formula  symmetry  system  theory  electron affinity (EA) [eV]
In2TeSe  R3m, No. 160  ultrathin sheet, 2 layers  PBE+D3(BJ)  4.67